compound, case, method, remark, result
pristine β-Si3N4(0001), "C atom (bonded to 3 H and C; one of 2 alike) of intact adsorbed AlMe2(OiPr), θ = 0.67 nm⁻²", HSE06 ΔSCF on r2SCAN+rVV10 geometries, "its lab check passed, but had no case like this; the surface is metastable, as it has a lower form; at best metastable, as a reacted form is lower", "core-level C 1s binding energy (from the vacuum level of the adsorbate-free surface, calibrated to one measured line) 291.08 eV"
the reaction SiI2CH3* → CH3* + SiI2* on Si-terminated HfSi(210) (axes b < c < a), -, harmonic transition-state theory on r2SCAN+rVV10//rev-vdW-DF2, "the same calculation in rev-vdW-DF2 missed its lab check on barriers; only an estimate, as no saddle converged", "log10 of the forward rate constant in s⁻¹ (200 °C) -9.3; log10 of the forward rate constant in s⁻¹ (300 °C) -5.3; log10 of the forward rate constant in s⁻¹ (400 °C) -2.5; log10 of the backward rate constant in s⁻¹ (300 °C, per site at unit coverages) 0.9"